PBEsol on HSE06 geometries gives C on O's site next to La on Hf's site in monoclinic HfO2 in P21/c (charge +2, spin 1/2, on the O site with 3 Hf at a mean 2.08 Å, about C1 symmetry, nucleus: Hf with 7 O at 2.02 to 2.27 Å, 3.21 Å from the atom with the most spin) a net spin on the atom (in its Voronoi cell) of 0.017 electrons.
r2SCAN on HSE06 geometries predicts that a missing O atom paired with a La substitutional on Zr in ordered Hf₀.₅Zr₀.₅O₂ in Pc, no. 7 (polar orthorhombic phase, Hf and Zr in alternate (001) planes, charge 0, spin 1/2, on the O site with 1 Hf and 2 Zr at a mean 2.11 Å, about C1 symmetry, nucleus: La with 7 O at 2.30 to 2.81 Å, part of the defect, 3.71 Å from the atom with the most spin) has a net spin on the atom (in its Voronoi cell) of 0.200 electrons.
DD-PBE0 on HSE06 geometries predicts that a vanadium substitutional on Si paired with a Mg substitutional on Si in 4H-carborundum (4H polytype, charge 0, spin 1/2, on the hexagonal site of Si and the quasi-cubic site of Si, about C1 symmetry, nucleus: Si with 4 C at 1.85 to 1.89 Å, 1.85 Å from the atom with the most spin, the lower in isotropic coupling's size of 2 such) has a net spin on the atom (in its Voronoi cell) of 0.002 electrons.
PBEsol on HSE06 geometries gives a missing O atom paired with a F substitutional on O in A-type lanthanum sesquioxide (charge -3, spin 1, on the O site with 6 La at a mean 2.73 Å and the O site with 4 La at a mean 2.39 Å, about C1 symmetry, nucleus: F with 6 La at 2.64 to 2.95 Å and 1 O at 2.98 Å, part of the defect, 2.91 Å from the atom with the most spin) (remark: the ground state is unsure) a net spin on the atom (in its Voronoi cell) of 0.058 electrons.
DD-PBE0 on HSE06 geometries predicts that a S substitutional on O paired with a Cu substitutional on Zn in wurtzite zinc monoxide (charge 0, spin 1/2, about Cs symmetry, nucleus: Cu with 3 O at 1.91 to 2.12 Å and 1 S at 2.22 Å, part of the defect and with the most spin) has a net spin on the atom (in its Voronoi cell) of 0.691 electrons.
HSE06 predicts that Cd on Si's site in zinc-blende SiGe in F-43m (an ordered alloy, charge 0, spin 1, about C3v symmetry, nucleus: Ge with 4 Si at 2.40 to 2.41 Å, 3.81 Å from the atom with the most spin, mean of 6 alike) (remark: the ground state is unsure; probably depends on the cell's size) has a net spin on the atom (in its Voronoi cell) of 0.033 electrons, a net s spin on the atom (in its PAW sphere) of 0.002 electrons, a net p spin on the atom (in its PAW sphere) of 0.020 electrons and a net d spin on the atom (in its PAW sphere) of 0.001 electrons.
PBEsol on HSE06 geometries gives a Rh substitutional on Ga in hexagonal gallium mononitride (charge 0, spin 1, about C3v symmetry, nucleus: Ga with 4 N at 1.94 to 1.96 Å, 3.22 Å from the atom with the most spin, mean of 3 alike) a net spin on the atom (in its Voronoi cell) of 0.007 electrons.
PBEsol on HSE06 geometries gives a F interstitial defect paired with a single vacancy in diamond-cubic germanium (at the measured lattice, charge -1, spin 1, about Cs symmetry, nucleus: Ge with 4 Ge at 2.45 to 2.48 Å, 6.68 Å from the atom with the most spin, mean of 2 alike) (remark: the ground state is unsure; probably depends on the cell's size; not a gapped ground state in this method) a net spin on the atom (in its Voronoi cell) of 0.020 electrons.
DD-PBE0 on HSE06 geometries gives a Hf substitutional on Ga paired with a Be substitutional on Ga in monoclinic gallium sesquioxide (charge +1, spin 1/2, on the Ga site with 4 O at a mean 1.84 Å and the Ga site with 6 O at a mean 2.00 Å, about C1 symmetry, nucleus: Hf with 6 O at 2.02 to 2.13 Å, part of the defect, 4.68 Å from the atom with the most spin) a net spin on the atom (in its Voronoi cell) of 0.000 electrons.
HSE06 gives a P substitutional on Si paired with a B substitutional on Si in disilicon dinitride oxide (Si₂N₂O) in Cmc2₁, no. 36 (charge -1, spin 1/2, about C1 symmetry, nucleus: Si with 1 O at 1.63 Å and 3 N at 1.71 to 1.74 Å, 3.16 Å from the atom with the most spin) (remark: this charge is never the stable one) a net spin on the atom (in its Voronoi cell) of 0.021 electrons, a net s spin on the atom (in its PAW sphere) of 0.006 electrons, a net p spin on the atom (in its PAW sphere) of 0.009 electrons and a net d spin on the atom (in its PAW sphere) of 0.002 electrons.
HSE06 gives a missing Al atom paired with a Ca substitutional on Al in alpha-aluminum(III) oxide (charge -3, spin 1/2, about C1 symmetry, nucleus: Al with 6 O at 1.82 to 1.97 Å, 3.86 Å from the atom with the most spin) a net spin on the atom (in its Voronoi cell) of 0.011 electrons, a net s spin on the atom (in its PAW sphere) of 0.002 electrons, a net p spin on the atom (in its PAW sphere) of 0.007 electrons and a net d spin on the atom (in its PAW sphere) of 0.005 electrons.
PBEsol on HSE06 geometries gives a Co substitutional on Sn in cassiterite (tin(IV) oxide) (charge +1, spin 1, about C2v symmetry, nucleus: Sn with 6 O at 2.05 to 2.11 Å, 3.7 Å from the atom with the most spin, mean of 4 alike) (remark: the ground state is unsure; another electronic state than HSE06's; not a gapped ground state in this method) a net spin on the atom (in its Voronoi cell) of -0.001 electrons.
PBEsol on HSE06 geometries gives a N substitutional on O paired with a N substitutional on O in monoclinic zirconium(IV) oxide (charge +2, spin 1, on the O site with 3 Zr at a mean 2.09 Å and the O site with 3 Zr at a mean 2.09 Å, about C1 symmetry, nucleus: Zr with 5 O at 2.03 to 2.17 Å and 2 N at 2.23 to 2.38 Å, 2.23 Å from the atom with the most spin) (remark: the ground state is unsure) a net spin on the atom (in its Voronoi cell) of 0.111 electrons.
r2SCAN on HSE06 geometries gives substitutional O paired with substitutional Mg in carbon (C) in Fd-3m, no. 227 (charge 0, spin 1, about Cs symmetry, nucleus: C with 4 C at 1.53 to 1.55 Å, 6.61 Å from the atom with the most spin) (remark: the ground state is unsure) a net spin on the atom (in its Voronoi cell) of 0.033 electrons.
HSE06 gives Sn on Si's site next to interstitial Na in alpha-quartz SiO2 in P3221 (charge 0, spin 1/2, about C1 symmetry, nucleus: Sn with 4 O at 1.99 to 2.05 Å, part of the defect and with the most spin) a net spin on the atom (in its Voronoi cell) of 0.499 electrons, a net s spin on the atom (in its PAW sphere) of 0.297 electrons, a net p spin on the atom (in its PAW sphere) of 0.111 electrons, a net d spin on the atom (in its PAW sphere) of 0.029 electrons and a net f spin on the atom (in its PAW sphere) of 0.003 electrons.
HSE06 predicts that a S substitutional on P paired with a N substitutional on P in zinc-blende gallium monophosphide in F-43m, no. 216 (charge 0, spin 1/2, about Cs symmetry, nucleus: Ga with 4 P at 2.36 to 2.37 Å, 7.33 Å from the atom with the most spin) (remark: this charge is never the stable one) has a net spin on the atom (in its Voronoi cell) of 0.013 electrons, a net s spin on the atom (in its PAW sphere) of 0.005 electrons, a net p spin on the atom (in its PAW sphere) of 0.005 electrons and a net d spin on the atom (in its PAW sphere) of 0.001 electrons.
HSE06 predicts that the Te–vacancy pair in diamond cubic elemental silicon (charge 0, spin 1, about C3v symmetry, nucleus: Si with 4 Si at 2.36 Å, 3.95 Å from the atom with the most spin, mean of 3 alike) (remark: the ground state is unsure) has a net spin on the atom (in its Voronoi cell) of 0.022 electrons, a net s spin on the atom (in its PAW sphere) of 0.002 electrons, a net p spin on the atom (in its PAW sphere) of 0.009 electrons and a net d spin on the atom (in its PAW sphere) of 0.001 electrons.
HSE06 predicts that a P-on-In antisite defect paired with a N substitutional on P in zinc-blende indium monophosphide (charge +1, spin 1/2, about C3v symmetry, nucleus: In with 4 P at 2.54 to 2.61 Å, 7.05 Å from the atom with the most spin, mean of 3 alike) (remark: this charge is never the stable one) has a net spin on the atom (in its Voronoi cell) of 0.003 electrons and a net p spin on the atom (in its PAW sphere) of 0.002 electrons.
DD-PBE0 on HSE06 geometries predicts that Ga on As's site next to Ga on As's site in zinc-blende GaAs in F-43m (charge 0, spin 1, about Cs symmetry, nucleus: Ga with 3 As at 2.44 to 2.52 Å and 1 Ga at 2.56 Å, 2.56 Å from the atom with the most spin, mean of 2 alike) (remark: the ground state is unsure) has a net spin on the atom (in its Voronoi cell) of 0.029 electrons.